Simulation summary

## gaseous tmeda, tmeda: tetramethylethylenediamine
PBE0-D3(BJ) results
dipole moment μ: 0.55 D
highest occupied molecular orbital energy: -6.03 eV
calculated HOMO–LUMO separation: 5.83 eV
ZPVE: 585.1 kJ/mol
standard entropy S° at 298 K: 399 J/(mol K)

## gaseous AsH2Me, name: methylarsine
binary-encounter-Bethe (BEB) theory on Hartree-Fock orbitals with an ωB97M-V threshold results
remark: not checked against measurements
total ionisation cross section σ_ion for 10 eV electrons: 0.0821 Å²
total ionisation cross section σ_ion for 12 eV electrons: 0.511 Å²
total ionisation cross section σ_ion for 15 eV electrons: 1.51 Å²
total ionisation cross section σ_ion for 20 eV electrons: 3.41 Å²
total ionisation cross section σ_ion for 30 eV electrons: 5.91 Å²
total ionisation cross section σ_ion for 50 eV electrons: 7.62 Å²